First-principles data

r2SCAN ΔSCF on r2SCAN+rVV10 geometries predicts that a C atom (in C11H20O2; bonded to 4 C; C-C 1.52 to 1.54 Å) of reacted 2,2,6,6-tetramethyl-3,5-heptanedione (enol) (inserted into a surface Si-N bond) on a-Si3N4 surface at coverages of 4.3 nm⁻² for NH2 and 4.3 nm⁻² for NH (adsorbate coverage of 0.43 per nm²) (remark: its lab check passed, but had no case like this; one small patch, and a learned potential made the glass; the surface is metastable, as it has a lower form; other products may be lower) has a binding energy Eb of the carbon 1s level with respect to the vacuum level of the surface without adsorbates (calibrated to one measured line) of 289.71 eV.

r2SCAN ΔSCF on r2SCAN+rVV10 geometries predicts that a C atom (in CH3AlCl; bonded to 3 H and Al) of the adsorbed product of the step O-H* + AlMe2Cl → O-AlMeCl* + CH4 on hydroxylated monoclinic ZrO2(001), with 7.5 bridging OH per nm² (coverage 0.93 per nm²) (remark: its lab check passed, but had no case like this; the product may have lower forms) has a binding energy Eb of the carbon 1s level with respect to the vacuum level of the surface without adsorbates (calibrated to one measured line) of 287.94 eV.

r2SCAN ΔSCF on r2SCAN+rVV10 geometries gives a C atom (in C3H8HfN; bonded to 3 H and N) of the adsorbed product of the step O-H* + (O)2Hf(NEtMe)2* → (O)3Hf(NEtMe)* + HNEtMe (earlier: Hf(NEtMe)4 binds at O-H and loses NEtMe as HNEtMe, then the grafted group loses NEtMe as HNEtMe to another O-H) on monoclinic HfO2(001) hydroxylated to 7.6 bridged OH groups/nm² (adsorbate coverage of 0.95 per nm²) (remark: its lab check passed, but had no case like this; the product may have lower forms) a binding energy Eb of the carbon 1s level with respect to the vacuum level of the surface without adsorbates (calibrated to one measured line) of 290.90 eV.

PBEsol ΔSCF on r2SCAN+rVV10 geometries predicts that a C atom (in C6H14N; bonded to 3 H and C; C-C 1.53 Å; one of 2 alike) of the adsorbed product of the step SiH3(NiPr2) → SiH3* + NiPr2* on bare (10-10) face of AlN (adsorbate coverage of 1.08 per nm²) (remark: its lab check passed, but had no case like this; the product may have lower forms) has a binding energy Eb of the carbon 1s level with respect to the vacuum level of the surface without adsorbates (calibrated to one measured line) of 290.01 eV.

r2SCAN ΔSCF on r2SCAN+rVV10 geometries gives a C atom (in C5H7O2; bonded to H and 2 C) of reacted acetylacetone (enol) (split into C5H7O2 (on In) and H (on O)) on hydroxylated bixbyite In2O3(111) substrate with 3.4 × 10¹⁴ bridging OH groups/cm² (adsorbate coverage of 0.56 per nm²) (remark: other products may be lower) a binding energy Eb of the carbon 1s level with respect to the vacuum level of the surface without adsorbates (calibrated to one measured line) of 288.67 eV.

HSE06 ΔSCF on r2SCAN+rVV10 geometries predicts that a C atom (in C4H10AlO; bonded to 3 H and Al) of the adsorbed product of the step N-H* + AlMe2(OiPr) → N-AlMe(OiPr)* + CH4 on (101) surface of α-cristobalite SiO2 with NH2 at a coverage of 4.9 nm⁻² (adsorbate coverage of 0.61 per nm²) (remark: its lab check passed, but had no case like this; one of several forms of this termination; the surface is metastable, as it has a lower form; the product may have lower forms) has a binding energy Eb of the carbon 1s level with respect to the vacuum level of the surface without adsorbates (calibrated to one measured line) of 287.88 eV.

r2SCAN ΔSCF on r2SCAN+rVV10 geometries gives a C atom (bonded to 3 H and Si; one of 2 alike) of intact adsorbed SiMe2(NMe2)2 on bare anatase TiO2(101) (coverage 0.86 per nm²) (remark: its lab check passed, but had no case like this) a binding energy Eb of the carbon 1s level with respect to the vacuum level of the surface without adsorbates (calibrated to one measured line) of 289.81 eV.

HSE06 ΔSCF on r2SCAN+rVV10 geometries gives a C atom (bonded to 3 H and N; one of 10 alike) of intact adsorbed Ta(NMe2)5 on F-covered Si(100)-p(2×1) with all dimers doubly occupied (one F per dimer Si) (adsorbate coverage of 0.85 per nm²) (remark: its lab check passed, but had no case like this; at best metastable, as a reacted form is lower) a binding energy Eb of the carbon 1s level with respect to the vacuum level of the surface without adsorbates (calibrated to one measured line) of 291.05 eV.

PBEsol ΔSCF on r2SCAN+rVV10 geometries predicts that a C atom (bonded to O and Co, and to Ta of the surface; one of 4 alike) of intact adsorbed dicobalt hexacarbonyl tert-butylacetylene on clean, distorted cubic TaN(100) surface (adsorbate coverage of 0.65 per nm²) (remark: its lab check passed, but had no case like this; the thin slab distorts; the surface is metastable, as it has a lower form; a lower magnetic state wasn't used; partly dissociated, with a bond stretched by over 18%; the slab is probably too thin, so it may be 0.4 eV off) has a C 1s binding energy (referenced to the Fermi level, calibrated to one measured line) of 285.10 eV.

HSE06 ΔSCF on r2SCAN+rVV10 geometries gives a C atom (in CH3; bonded to 3 H, and to Si of the surface) of reacted AlMe2Cl (split into CH3AlCl (on Ge and Si) and CH3 (on Si)) on bare Si0.5Ge0.5(100) in the p(2×2) buckled-dimer reconstruction (adsorbate coverage of 0.82 per nm²) (remark: its lab check passed, but had no case like this; one random arrangement of the alloy; other products may be lower) a binding energy Eb of the carbon 1s level with respect to the vacuum level of the surface without adsorbates (calibrated to one measured line) of 288.82 eV.

r2SCAN ΔSCF on r2SCAN+rVV10 geometries predicts that a C atom (in C10H9Co2O4; bonded to C, and to 3 Ir of the surface) of reacted dicobalt hexacarbonyl tert-butylacetylene (split into C10H9Co2O4 (on Ir), 2 × CO (on Ir) and H (on Ir)) on bare Ir(111) surface (adsorbate coverage of 0.63 per nm²) (remark: its lab check passed, but had no case like this; other products may be lower) has a C 1s binding energy (referenced to the Fermi level, calibrated to one measured line) of 284.11 eV.

PBEsol ΔSCF on r2SCAN+rVV10 geometries predicts that a C atom (in C5H7O2; bonded to H and 2 C) of reacted acetylacetone (enol) (split into C5H7O2 (on Zn) and H (on O)) on bare wurtzite ZnO(10-10) (coverage 0.75 per nm²) (remark: other products may be lower) has a binding energy Eb of the carbon 1s level with respect to the vacuum level of the surface without adsorbates (calibrated to one measured line) of 289.44 eV.

PBEsol ΔSCF on r2SCAN+rVV10 geometries gives a C atom (bonded to N and 3 C) of intact adsorbed tBuNH2 on bare Cu(111) surface (adsorbate coverage of 1.14 per nm²) (remark: its lab check passed, but had no case like this; the hole is probably overscreened in this small cell) a C 1s binding energy (referenced to the Fermi level, calibrated to one measured line) of 286.54 eV.

PBEsol ΔSCF on r2SCAN+rVV10 geometries gives a C atom (in C2H6N; bonded to 3 H and N; one of 2 alike) of reacted W(NtBu)2(NMe2)2 (split into C10H24N3W (on Mo) and C2H6N (on Mo)) on bare Mo(110) surface (adsorbate coverage of 0.65 per nm²) (remark: its lab check passed, but had no case like this; other products may be lower) a C 1s binding energy (referenced to the Fermi level, calibrated to one measured line) of 285.39 eV.

HSE06 ΔSCF on r2SCAN+rVV10 geometries predicts that a C atom (in C9H21O3Ti; bonded to H, O and 2 C; one of 3 alike) of the adsorbed product of the step O-H* + Ti(OiPr)4 → O-Ti(OiPr)3* + iPrOH on non-crystalline Ta2O5 carrying 4.7 OH per nm² of surface (adsorbate coverage of 0.79 per nm²) (remark: its lab check passed, but had no case like this; one small patch, and a learned potential made the glass; the surface is metastable, as it has a lower form; the product may have lower forms) has a binding energy Eb of the carbon 1s level with respect to the vacuum level of the surface without adsorbates (calibrated to one measured line) of 291.06 eV.

HSE06 ΔSCF on r2SCAN+rVV10 geometries predicts that a C atom (in C5O5W; bonded to O and W; C-O 1.15 Å, C-W 1.96 Å) of the adsorbed product of the step W(CO)6 → W(CO)5* + CO on surface-hydroxylated (0001) α-Al2O3 (areal density of bridging OH = 15.3 nm⁻²) (adsorbate coverage of 0.73 per nm²) (remark: its lab check passed, but had no case like this; the product may have lower forms) has a binding energy Eb of the carbon 1s level with respect to the vacuum level of the surface without adsorbates (calibrated to one measured line) of 291.02 eV.

PBEsol ΔSCF on r2SCAN+rVV10 geometries gives a C atom (bonded to 2 H, C and S) of intact adsorbed EtSH on adsorbate-free β-Ga2O3(010) (adsorbate coverage of 0.73 per nm²) (remark: its lab check passed, but had no case like this; the surface is metastable, as it has a lower form; at best metastable, as a reacted form is lower) a binding energy Eb of the carbon 1s level with respect to the vacuum level of the surface without adsorbates (calibrated to one measured line) of 291.66 eV.

r2SCAN ΔSCF on r2SCAN+rVV10 geometries gives a C atom (in C6MoO5; bonded to O and Mo; C-O 1.15 Å, C-Mo 2.05 Å; one of 4 alike) of reacted Mo(CO)6 (split into C6MoO5 (on Si and Ti) and O (on Si and Ti)) on bare C54-TiSi2(001) (coverage 0.64 per nm²) (remark: its lab check passed, but had no case like this; the thin slab distorts; the surface is metastable, as it has a lower form; other products may be lower) a C 1s binding energy (referenced to the Fermi level, calibrated to one measured line) of 286.10 eV.

RPBE ΔSCF on r2SCAN+rVV10 geometries gives a C atom (in C8H23N2Si; bonded to 2 H, N and C; C-N 1.46 Å, C-C 1.52 Å; one of 2 alike) of reacted SiH2(NEt2)2 (turned into C8H23N2Si (with H from the slab, on Ru)) on Ru(0001) fully covered with fcc-site H (adsorbate coverage of 0.63 per nm²) (remark: its lab check passed, but had no case like this; other products may be lower; the hole is probably overscreened in this small cell) a C 1s binding energy (referenced to the Fermi level, calibrated to one measured line) of 285.94 eV.

RPBE ΔSCF on r2SCAN+rVV10 geometries predicts that a C atom (in C4H10N; bonded to 3 H and C; one of 2 alike) of the adsorbed product of the step SiH2(NEt2)2 → SiH2(NEt2)* + NEt2* on bare TiN(100) (coverage 0.86 per nm²) (remark: its lab check passed, but had no case like this; the program warned about the relaxation's electronic state; the product may have lower forms; the hole is probably overscreened in this small cell) has a C 1s binding energy (referenced to the Fermi level, calibrated to one measured line) of 285.72 eV.

r2SCAN ΔSCF on r2SCAN+rVV10 geometries gives a C atom (bonded to H and 2 C, and to Ge of the surface) of intact adsorbed pyrrole on bare (100)-oriented germanium surface with asymmetric dimers in a primitive (2×2) pattern (adsorbate coverage of 0.78 per nm²) a binding energy Eb of the carbon 1s level with respect to the vacuum level of the surface without adsorbates (calibrated to one measured line) of 289.83 eV.

r2SCAN ΔSCF on r2SCAN+rVV10 geometries predicts that a C atom (in CH3In; bonded to 3 H and In) of reacted InMe3 (split into CH3In (on Pt) and 2 × CH3 (on Pt)) on bare Pt(111) surface (adsorbate coverage of 0.94 per nm²) (remark: its lab check passed, but had no case like this; other products may be lower; a charge-transfer final state, so the main line may lie higher) has a C 1s binding energy (referenced to the Fermi level, calibrated to one measured line) of 283.64 eV.

RPBE ΔSCF on r2SCAN+rVV10 geometries gives a C atom (in C2H5; bonded to 3 H and C, and to Ta of the surface) of reacted GaEt3 (split into C2H5Ga (on Ta), C2H5 (on Ta), C2H4 (on Ta) and H (on Ta)) on bare Ta(110) surface (adsorbate coverage of 0.81 per nm²) (remark: its lab check passed, but had no case like this; other products may be lower) a C 1s binding energy (referenced to the Fermi level, calibrated to one measured line) of 285.22 eV.